DFT results

diamond cubic elemental silicon in Fd-3m, complex of Au on a lattice site and Li at an interstitial site (Au_Si–Li_i), charge +1, spin 3/2, about C3v symmetry, nucleus: Si with 4 Si at 2.34 to 2.35 Å, 6.08 Å from the atom with the most spin, mean of 3 alike | DD-PBE0 on HSE06 geometries (remark: the ground state is unsure; the isotropic part lacks core polarization) | isotropic ²⁹Si hyperfine coupling a -3.65 MHz | axial ²⁹Si hyperfine coupling b (A∥ = a + 2b) -1.47 MHz
cubic gallium monoarsenide, complex of O on the As site and Si on the Ga site (OAs–SiGa), charge -1, spin 1/2, about Cs symmetry, nucleus: As with 4 Ga at 2.43 to 2.53 Å, 2.53 Å from the atom with the most spin, mean of 2 alike | HSE06 (remark: this charge is never the stable one) | quadrupole coupling eQVzz/h of ⁷⁵As -38.8 MHz | field-gradient asymmetry η 0.23 | net spin on the atom (in its Voronoi cell) 0.040 electrons | net s spin on the atom (in its PAW sphere) 0.005 electrons | net p spin on the atom (in its PAW sphere) 0.014 electrons | net d spin on the atom (in its PAW sphere) 0.001 electrons